When Co3Ti on top of a-ZrO2 is calculated with r2SCAN meta-GGA (remark: a learned potential made the glass), the vacuum WF of the gate electrode with the dielectric removed is 3.98 eV and the unrelaxed W_sep is 2.94 J/m2. When I4/mmm In(101) on Pm-3m CoAl(110) is calculated with r2SCAN+rVV10, the work of separation W_sep is 2.23 J/m2, the shortest interfacial contact distance is 2.61 Å and the ΔΦ (In relative to CoAl) is -0.955 eV.